When Be substituting for Al in NiAs-type AlAs (P63/mmc) (1 in 18) is calculated with DFT-PBEsol, the near-Fermi-level density of states (DOS, window half-width ≈ 0.4 eV) is 0.273 states/eV per atom. We ran DFT-PBEsol on InTi2N MAX phase and found that its near-Fermi-level density of states (DOS, window half-width ≈ 0.4 eV) is 0.528 states/eV per atom. We ran DFT-PBEsol on Sn4PtIr (P4/mmm) (remark: doubtful) and found that its near-Fermi-level density of states (DOS, window half-width ≈ 0.4 eV) is 0.297 states/eV per atom. When MnAg8 (I4/mmm) is calculated with DFT-PBEsol, the near-Fermi-level density of states (DOS, window half-width ≈ 0.4 eV) is 0.408 states/eV per atom, the spin polarisation in the vicinity of the Fermi level is -34.49 % and the largest on-site spin moment is 4.003 μ_B. We ran DFT-r2SCAN on niobium replacing tantalum in Ni3Ta (P63/mmc) (1 in 6) and found that its near-Fermi-level density of states (DOS, window half-width ≈ 0.4 eV) is 0.503 states/eV per atom. We ran DFT-HSE06 on niobium replacing hafnium in Al5IrHf (P4/mmm) (1 in 4) and found that its near-Fermi-level density of states (DOS, window half-width ≈ 0.4 eV) is 0.295 states/eV per atom. When O substituting for N in HfTiN (P3m1) (1 in 9) is calculated with DFT-HSE06, the near-Fermi-level density of states (DOS, window half-width ≈ 0.4 eV) is 0.499 states/eV per atom. When Y substituting for Sc in ScS (P63/mmc) (1 in 18) is calculated with DFT (LDA), the near-Fermi-level density of states (DOS, window half-width ≈ 0.4 eV) is 0.608 states/eV per atom. We ran HSEsol on mercury replacing aluminum (site 2 of 2) in D022 niobium trialuminide (1 in 27) and found that its near-Fermi-level density of states (DOS, window half-width ≈ 0.4 eV) is 0.177 states/eV per atom. When tantalum replacing tungsten (site 2 of 3) in ReW3S2Se6 (Pm) (1 in 6) is calculated with rVV10, the near-Fermi-level density of states (DOS, window half-width ≈ 0.4 eV) is 0.305 states/eV per atom. We ran DFT-PBEsol on Na substituting for Zr in Zr6PtPd (Pm-3) (1 in 24) and found that its near-Fermi-level density of states (DOS, window half-width ≈ 0.4 eV) is 1.126 states/eV per atom. When a neutral vacant molybdenum site in PdMoTiZr (F-43m) (32-atom cell) is calculated with LAK, the near-Fermi-level density of states (DOS, window half-width ≈ 0.4 eV) is 0.628 states/eV per atom. When a neutral Al-on-Hf antisite in HfNi4Al3 (P4/mmm) (32-atom cell) is calculated with AM05, the near-Fermi-level density of states (DOS, window half-width ≈ 0.4 eV) is 0.504 states/eV per atom. We ran DFT (LDA) on As2Sb2Te3 (C2/m) and found that its near-Fermi-level density of states (DOS, window half-width ≈ 0.4 eV) is 0.202 states/eV per atom. We ran DFT-HSE06 on Zn4Cu3Ag (P4/mmm) and found that its near-Fermi-level density of states (DOS, window half-width ≈ 0.4 eV) is 0.206 states/eV per atom. We ran optPBE-vdW on Mo2CrMn3 (R-3m) and found that its near-Fermi-level density of states (DOS, window half-width ≈ 0.4 eV) is 1.355 states/eV per atom. We ran DFT-HSE06 on In2AuNiPd (P3m1) and found that its near-Fermi-level density of states (DOS, window half-width ≈ 0.4 eV) is 0.349 states/eV per atom. We ran WC on Sr2MgPt4Ga3 (P-4m2) and found that its near-Fermi-level density of states (DOS, window half-width ≈ 0.4 eV) is 0.455 states/eV per atom. When PtSeTe (P-3m1) is calculated with r2SCAN+SOC, the near-Fermi-level density of states (DOS, window half-width ≈ 0.4 eV) is 0.336 states/eV per atom. When delta-Ni2Al3 is calculated with OFR2, the near-Fermi-level density of states (DOS, window half-width ≈ 0.4 eV) is 0.290 states/eV per atom. When Ni5Pt3Pd6Al2 (C2) is calculated with DFT-PBEsol (remark: doubtful), the near-Fermi-level density of states (DOS, window half-width ≈ 0.4 eV) is 1.134 states/eV per atom and the ΔH_mix relative to Pt4Pd3Al (I4/mmm) and Ni4Pd3Al (I4/mmm) is -14.86 meV/atom. When Al6Ag2CuCo6 (Fmmm) is calculated with DFT-PBEsol, the near-Fermi-level density of states (DOS, window half-width ≈ 0.4 eV) is 0.733 states/eV per atom, the spin polarisation in the vicinity of the Fermi level is -48.03 %, the largest on-site spin moment is 1.183 μ_B and the ΔH_mix relative to Co2CuAl2 (I4/mmm) and Co2AgAl2 (I4/mmm) is 12.10 meV/atom. We ran DFT-r2SCAN on Al2Ga3N2Sb3 (Cm) and found that its near-Fermi-level density of states (DOS, window half-width ≈ 0.4 eV) is 0.121 states/eV per atom. We ran DFT-r2SCAN on zinc replacing magnesium (10-fold site) in Al3Mg9Ba (C2/m) (1 in 36) and found that its near-Fermi-level density of states (DOS, window half-width ≈ 0.4 eV) is 0.386 states/eV per atom. We ran HISS on AlY2CaO (P4/mmm) and found that its near-Fermi-level density of states (DOS, window half-width ≈ 0.4 eV) is 0.373 states/eV per atom. When a neutral vacant iridium site in SnIr2Ba2Si (P4mm) (24-atom cell) is calculated with DFT-PBEsol, the near-Fermi-level density of states (DOS, window half-width ≈ 0.4 eV) is 0.621 states/eV per atom. When TiZr5HfN7 (Cm) is calculated with rev-vdW-DF2, the near-Fermi-level density of states (DOS, window half-width ≈ 0.4 eV) is 0.346 states/eV per atom. We ran DFT-HSE06 on manganese replacing copper in Cu2YCa2 (P4/mbm) (1 in 12) and found that its near-Fermi-level density of states (DOS, window half-width ≈ 0.4 eV) is 0.587 states/eV per atom, its spin polarisation in the vicinity of the Fermi level is -3.11 % and its largest on-site spin moment is 4.520 μ_B. We ran DFT (LDA) on AlB2-type hafnium diboride and found that its near-Fermi-level density of states (DOS, window half-width ≈ 0.4 eV) is 0.100 states/eV per atom. We ran DFT-r2SCAN on Cd substituting for Mg in MgPtAgGa (F-43m) (1 in 8) (remark: doubtful) and found that its near-Fermi-level density of states (DOS, window half-width ≈ 0.4 eV) is 0.306 states/eV per atom. We ran HSE12 on MoTa2 (P-3m1) and found that its near-Fermi-level density of states (DOS, window half-width ≈ 0.4 eV) is 0.733 states/eV per atom. When a neutral Au vacancy (site 4 of 5) in Au12Ag3Cu (P4/mmm) (32-atom cell) is calculated with DFT-r2SCAN, the near-Fermi-level density of states (DOS, window half-width ≈ 0.4 eV) is 0.284 states/eV per atom.